Compound & Space group & Theory & Shear modulus [GPa] & Young's modulus [GPa] \\
\hline
CrVO₄ & Pnc2, orthorhombic & r2SCAN+U & 96 & 247 \\
CoTiTa₂O₈ & Immm, orthorhombic & r2SCAN+U & 97 & 254 \\
Mg₄CuAg₃Sb₄ & I-4m2, tetragonal & DFT (r2SCAN) & 19 & 51 \\
Sr4TiTa3O12 & Im-3m & DFT (r2SCAN) & 98 & 252 \\
Hf₄Al₃SiC₇ & P3m1, trigonal & DFT (r2SCAN) & 175 & 411 \\
Cu₃Ge₅P₆ & I-43m, cubic & DFT (r2SCAN) & 51 & 125 \\
Li₅Mn₃As₄ & P-43m, cubic & DFT (r2SCAN) & 30 & 75 \\
Co₂Sn₅ & C2/c, monoclinic & DFT (r2SCAN) & 32 & 85 \\
Sc₈Tc₄Cu₃Au & Pm-3m, cubic & DFT (r2SCAN) & 55 & 144 \\
Y₂O₂Se & I4/mmm, tetragonal & DFT (r2SCAN) & 30 & 80 \\
YSc₃Tc₈ & P3m1, trigonal & DFT (r2SCAN) & 24 & 69 \\
PtPSCl & Pc, monoclinic & DFT (r2SCAN) & 20 & 49 \\